| Formula | System | Method | Remark | log₁₀ A (pre-exponential factor A in s⁻¹, with zero-point correction, 900 °C) |
|---|---|---|---|---|
| Si₃₆N₂₂C₂₈H₅₄ model of a-SiCN:H at 39 at% H | reaction Si-N + H2S → Si-SH + H-N of one molecule with one Si-N bond, single representative site, d(Si–N) = 1.75 Å, attacked Si coordination: 1 N + 3 C, leaving N coordination: 3 Si, ∠Si–N–Si = 119° and 143° to the breaking bond | transition-state theory on r²SCAN+rVV10 | not checked against measurements; the glass is a bond-switching model; no tunnelling or back reaction | 12.3 |